formula & system & method & remark & result \\
\hline
clean TiN(100) slab & Si atom (bonded to 2 H and 2 Cl, and to N of the surface) of intact adsorbed SiH2Cl2, coverage = 0.86/nm2 & r2SCAN+rVV10 & at best metastable, as a reacted form is lower & bond length d(Si-H) 1.54 angstrom; bond length d(Si-Cl) 2.22 angstrom; d(Si–N_surf) 1.73 angstrom; Δz above the uppermost heavy atom of the adsorbate-free surface 1.8 angstrom \\
wurtzite-structure Al$_{0.67}$Sc$_{0.33}$N with 16.7% of its cation sites occupied by Lu & zero external stress, random alloy modelled by one Al$_{24}$Sc$_{16}$Lu$_{8}$N$_{48}$ SQS & r2SCAN+rVV10 & - & (Z*$_{11}$ + Z*$_{22}$)/2 of N, mean, with axis 3 along c -2.84 e; mean Born dynamical charge of N along [0001] or [001] (c axis) -3.02 e \\
beta-Si$_{3}$N$_{4}$ & P$_\text{N}$ defect, 6h N site, charge +1, 1 unpaired electron & DFT-PBEsol & its small supercell probably lowers the symmetry; rough, as an atom is too loosely held to be harmonic & force constant k of the P–Si stretch (2 nearest Si atoms) 16.7 eV/Å²; P–Si stretching force constant for the 3rd nearest Si atom 10.5 eV/Å² \\
a-In–Ga–Zn–O with cation ratio In:Ga:Zn = 2:3:1 & O atom (neighbours Ga at 1.86 Å (which has 3 O), Zn at 1.89 Å (3 O), In at 2.11 Å (5 O); 2.09 Å from the defect) at an O vacancy holding one H (charge +1; as H on metal; the missing O was bonded to 2 In, 1 Ga and 1 Zn; nearest metals Ga at 1.8 Å, In at 2.1 Å, Zn at 2.5 Å, In at 2.5 Å and In at 3.6 Å) & HSE06 on r2SCAN geometries & such values missed their lab check; a learned potential made the glass & ¹⁷O C_Q 5.33 MHz; η$_{Q}$ 0.24 \\
gas-phase dissociative electron attachment e⁻ + EtCHO → C2H5⁻ + HCO & parent molecule: propanal & PBE0-D3(BJ)//ωB97X-D3(BJ) & not checked against measurements & E$_{th}$ (thermochemical, 0 K) 3.86 eV \\
dissociative ionization of gaseous SiF$_{2}$(OH) to SiF$_{2}$⁺ + OH + 2e⁻ by electron impact & - & PBE0-D3(BJ)//ωB97X-D3(BJ) & not checked against measurements & E$_{th}$ (thermochemical, 0 K) 14.06 eV \\
N at the [001] Σ13 (510) symmetric tilt grain boundary in fcc Cu & solute concentration at the boundary of 1 atom/0.98 nm² & DFT-r2SCAN & only its sign was checked against measurements & change in ideal work of separation per segregant atom, Rice-Wang thermodynamic model, segregant remaining at its as-fractured site (negative if embrittling) -0.46 eV; change in the Griffith work of interfacial separation due to the solute (solute left at the site where cleavage finds it) -0.08 J m-2 \\
the gas-phase dissociative electron attachment e⁻ + IrCl3(OH) → IrCl3 + OH⁻ & - & ωB97M-V//ωB97X-D3(BJ) & not checked against measurements & E$_{th}$ (thermochemical, 0 K) 0.68 eV \\
clean (110) facet of W & reaction Hf(NMe2)4 → C8H23HfN4* + H* (by C-H scission; Hf(NMe2)4 = tetrakis(dimethylamido)hafnium) at a full inhibitor layer of benzaldehyde (bound by benzaldehyde → C7H5O* + ½ H2; 2.0 per nm²), less one molecule per cell,, supercell area of 1.48 nm² & r2SCAN+rVV10 & not checked against measurements & E$_{TS}$ − E(separated reactants) -1.76 eV; E$_{a}$ from the adsorbed state 0.74 eV; inhibitor-induced shift in transition-state energy (inhibited minus uninhibited surface, each at its best site) 1.86 eV; reaction energy to the adsorbed products, relative to the separated reactants -3.30 eV \\
formation of the BH⁺/F⁻ ion pair in electron collisions with free BHF molecules & - & ωB97M-V//ωB97X-D3(BJ) & not checked against measurements & E$_{th}$ (thermochemical, 0 K) 12.69 eV \\
a-HfO$_{2}$ (6.7 OH/nm²) & reaction [C6H6N]* + MoO2Cl2 → Cl* + [C6H6N]MoO2Cl at a full inhibitor layer of aniline (bound by aniline + OH* → C6H6N* + H2O; 4.2 per nm²), supercell area of 1.19 nm² & r2SCAN+rVV10 & not checked against measurements; an unconfirmed saddle; one patch of a glass that a learned potential made & E$_{TS}$ − E(separated reactants) 0.21 eV; E$_{a}$ from the adsorbed state 0.72 eV \\
amorphous SiO$_{2}$ film on amorphous InGaZnO$_{4}$ & O atom (bonded to 1 Si at 1.58 Å and 1 In at 1.98 Å with an angle of 141°; 2.1 Å into the amorphous SiO2 from the interface) in a stack & PBEsol ΔSCF on HSE06 geometries & atoms' shifts narrowly missed their lab check; one small model of the interface; includes this model's interface dipole & oxygen 1s binding energy minus its average over the interior of the amorphous InGaZnO$_{4}$ layer -0.27 eV; initial-state (IS) term of the O 1s core-level shift (CLS) with the mean line inside the amorphous InGaZnO$_{4}$ taken as zero -1.36 eV; total minus initial-state O 1s core-level shift (both relative to the mean line inside the amorphous InGaZnO$_{4}$) 1.09 eV \\
Al$_{2}$O$_{3}$ on SiO$_{2}$/Si(001) & Si atom (bonded to 4 Si at 2.35 to 2.37 Å; 7.2 Å into the Si from the Si/SiO2 interface at the channel's lower face) in a stack & DFT-HSE06 & one small model of the interface & q$_{IAO}$(Si) in the ground state 0.00 e \\
atomic H adsorbed on Si-terminated CoSi2(111) precovered with 16.1 Si per nm² & 1.12 nm² cell & r2SCAN+rVV10//rev-vdW-DF2 & the same calculation in rev-vdW-DF2 missed its lab check on clean surfaces & energy of formation from H$_{2}$(g) -0.52 eV; adsorption energy difference from the bare surface (positive if weaker) -0.02 eV \\
the second transition state in the aqueous cleavage of the Si-O bond of Si(OH)F2-OSiH3 (a cluster model of SiO2) by NH3 & 3 further explicit waters, etchant at 1 mol/L, associative path; at this point: Si-O forms & B3LYP-D4/C-PCM & - & Si(central)–O(leaving) bond length 1.691 angstrom; imag. freq. (abs. value) 84 cm⁻¹; incipient Si–O bond length 2.783 angstrom; angle between the forming bond and the leaving-group bond 79 ° \\
the reaction CCCC* → 2 C2* on Ru/Si-terminated CsCl-type RuSi(110) & - & RPBE//rev-vdW-DF2 & not checked against measurements; the surface itself rearranges & reaction energy with each species adsorbed separately 0.16 eV \\
gas-phase dissociative electron attachment e⁻ + SnMeCl2 → SnCl2 + CH3⁻ & - & B2GP-PLYP-D3(BJ)//ωB97X-D3(BJ) & not checked against measurements & E$_{th}$ (thermochemical, 0 K) 0.91 eV \\
amorphous InGaZnO4 of low density (4.75 g/cm³) & H atom (neighbours In at 1.74 Å (which has 4 O); nearest O at 2.83 and 2.86 Å) at interstitial H (charge -1; as H on metal; nearest metals In at 1.7 Å, In at 3.0 Å, Ga at 3.2 Å, In at 3.3 Å and Zn at 3.6 Å) & HSE06 on r2SCAN geometries & such values missed their lab check, which had only other elements; a learned potential made the glass; usually not the lowest form at this charge & quadrupolar coupling C_Q(²H) 0.057 MHz; η$_{Q}$ 0.08 \\
flake-C10 adsorbed on Mo(110) & flake-C10: two fused rings of six bare carbon atoms & rev-vdW-DF2 & - & q$_{ads}$ (Bader) -4.06 e; Δφ on adsorption at 1.75 nm² per adsorbate 0.03 eV; top harmonic vibrational frequency of the adsorbed species 1168 cm⁻¹ \\
gas-phase dissociative ionization e⁻ + RhCp(CO)(PH3) → RhCp(PH3)⁺ + CO + 2 e⁻ & - & PBE0-D3(BJ)//ωB97X-D3(BJ) & not checked against measurements & E$_{th}$ (thermochemical, 0 K) 8.60 eV \\
single Ru adatom at a B step (with a triangular microfacet) of fcc Co(111) & - & transition-state theory on RPBE & the same calculation in r2SCAN+rVV10 missed its lab check on barriers; the prefactor is assumed, and may be tenfold off; only a scale, as the barrier is under 3 kT & exchange rate per path for step descent at 400 °C 1.2e+11 s⁻¹ \\
amorphous SiO2 with 4.1 OH per nm² & reaction O-H* + Hf(NEtMe)4 → O-Hf(NEtMe)3* + HNEtMe (Hf(NEtMe)4 = tetrakis(ethylmethylamido)hafnium) at a full inhibitor layer of acetic acid (bound by AcOH + OH* → C2H3O2* + H2O; 3.4 per nm²), 1.45 nm² cell, gas at 10 Pa & transition-state theory on optB88-vdW//r2SCAN+rVV10 & not checked against measurements; from a constrained structure, not a true saddle; one patch of a glass that a learned potential made; the slab has a lower form; with estimated vibrations & Arrhenius activation energy of the surface reaction starting from the adsorbed state at 250 °C 0.57 eV; log10(k/s⁻¹) from the adsorbed state at 250 °C 7.6; log10 of the rate constant of the reverse reaction in s⁻¹ at 250 °C 4.8; lg of the reactive collision probability at the surface at 250 °C -5.8 \\
clean (0001) facet of Ru & tetrakis(dimethylamido)hafnium adsorbed on a full inhibitor layer of butanethiol (bound by BuSH → C4H9S* + ½ H2; 5.7 per nm²), less one molecule per cell,, supercell area of 1.57 nm² & rev-vdW-DF2//r2SCAN+rVV10 & not checked against measurements & molecular adsorption energy (negative if bound) -0.60 eV \\
Co(CO)$_{2}$(NO)* → Co(CO)(NO)* + CO* on Co/Si-terminated CoSi(100) & - & rev-vdW-DF2 & - & breaking Co-C bond distance at the TS 2.35 angstrom; abs(ν$_{imag}$) at the TS, rigid slab 104 cm⁻¹; net atomic Bader charges summed over the adsorbate in the transition state -0.59 e; ZPE(TS) − ZPE(reactant state) -0.01 eV \\